1. bcc Mo Σ5 (210)[001] symmetrical tilt grain boundary with O impurity, 0.89 nm² per solute atom: PBEsol (remark: the same calculation in r2SCAN missed its lab check) segregation energy from an interstitial site in bulk Mo (negative if bound) (most stable site) -2.55 eV